Ga₂InIr₂ [P4/nmm]
functional: r²SCAN, with independent particles
imaginary part of the film's refractive index at 193 nm: 2.12
film refractive index at 193 nm: 1.64
thickness giving an optical density (OD) of 3 at a wavelength of 193 nm: 51 nm

Ti3GaC [Pm-3m]
functional: r²SCAN, with independent particles
imaginary part of the film's refractive index at 193 nm: 2.61
film refractive index at 193 nm: 1.19